{"formula": "FeIr4", "sg": "C2/m", "case": "Zn substituting for Fe, 1 in 6", "xc": "DFT-HSE06", "density of states within about 0.4 eV of the Fermi level [states/eV per atom]": 0.528, "spin polarisation near the Fermi level [%]": 0.58, "net spin moment of the cell [μB]": 3.838, "largest spin moment on one atom [μB]": 3.630}
{"formula": "orthorhombic TiRuNiAl", "sg": "Pmmm", "xc": "OFR2", "density of states within about 0.4 eV of the Fermi level [states/eV per atom]": 0.671}